Calculated properties

compound; symmetry; lab value; functional; result
Sc2GaAl3; Pmm2; -; r²SCAN; "mean Bader basin volume (Sc) 12.2 Å³; mean Bader basin volume (Ga) 26.2 Å³; mean Bader basin volume (Al) 19.1 Å³"
Co8O2(AsO6)(AsO4)2; C2/m; Co8O2(AsO6)(AsO4)2 (cobalt aerugite, R-3m): density = 5.32 g/cm³ (single crystal, X-ray density); r²SCAN+U; "energy above hull 48 meV/atom; density 5.41 g/cm³"
YNiAl3; Pnma; -; r²SCAN; "width of hyperbolic range 0.00 eV; mean interband ε2 from 800 to 2500 nm 33"
ZrNiP; P6_3/mmc; -; r²SCAN; "plasma frequency 4.06 eV; rms Fermi velocity 4.07 ×10⁵ m/s; resistivity times mean free path 13.1 ×10⁻¹⁶ Ω m²; lowest plasma frequency 3.84 eV; highest plasma frequency 4.46 eV; resistivity times mean free path along best axis 11.9 ×10⁻¹⁶ Ω m²"
NaFeInF6; P4_2nm; -; r²SCAN+U; "electrons per atom (filled shells, Fe 3d) 6.1; band centre from the valence band top (filled shells, Fe 3d) -3.26 eV; electrons per atom (filled shells, In 5s) 0.4; band centre from the valence band top (filled shells, In 5s) -7.65 eV; electrons per atom (filled shells, In 5p) 0.5; band centre from the valence band top (filled shells, In 5p) -6.00 eV"
Ca2Au12Zn5; R-3m; -; r²SCAN; computed band gap with spin-orbit coupling 0.00 eV
Ca2YbReO6; P21/c; -; r²SCAN; "site moments (Yb) -0.67 μB; site moments (Re) 0.80 μB"
CuZnRuO4; Imma; -; r²SCAN+U; site moments (Ru) 1.19 μB
Ba4CuAg3; Pmm2; -; r²SCAN; "permittivity at 633 nm (ε1) -5.4; permittivity at 633 nm (ε2) 8.5"
Cu2Ge(PO4)2(OH)2·4H2O; P21/c; -; r²SCAN; "elastic constant (C11) 131 GPa; elastic constant (C12) 12.6 GPa; elastic constant (C13) 20.5 GPa; elastic constant (C22) 45.2 GPa; elastic constant (C23) 19.1 GPa; elastic constant (C33) 87.4 GPa"
Ti2Cr4C3As3; C2/c; -; r²SCAN; "mean Bader charge (Ti) 1.63 e; mean Bader charge (Cr) 1.15 e; mean Bader charge (C) -1.70 e; mean Bader charge (As) -0.93 e"
RbNa2VO4; I-42m; -; r²SCAN; r2SCAN gap without the coupling 4.25 eV